DFT results

Au2CoGaSc4 (R-3m) by PET-OMat-S (machine-learned potential) (remark: without LO-TO splitting) → maximum zone-center phonon frequency (no LO-TO splitting) 229 cm^-1
AsS4Sc (I-4) by DFT (r2SCAN) (remark: without LO-TO splitting) → maximum zone-center phonon frequency (no LO-TO splitting) 408 cm^-1
CCr2In2 (P63/mmc) by PET-OMat-S (machine-learned potential) (remark: without LO-TO splitting) → maximum zone-center phonon frequency (no LO-TO splitting) 615 cm^-1
AgMnSi (P4/nmm) by DFT (PBEsol) (remark: without LO-TO splitting) → maximum zone-center phonon frequency (no LO-TO splitting) 378 cm^-1
CrGa2Ir2NiTi2 (P-4m2) by DFT (LDA) (remark: without LO-TO splitting) → maximum zone-center phonon frequency (no LO-TO splitting) 296 cm^-1
CoCuSb (F-43m) by PET-OMat-S (machine-learned potential) (remark: without LO-TO splitting) → maximum zone-center phonon frequency (no LO-TO splitting) 219 cm^-1
O3SrZn2 (Immm) by rigid-ion Morse (force field) (remark: without LO-TO splitting) → maximum zone-center phonon frequency (no LO-TO splitting) 644 cm^-1
SbYZn (P63/mmc) by DFT (PBEsol) (remark: without LO-TO splitting) → maximum zone-center phonon frequency (no LO-TO splitting) 186 cm^-1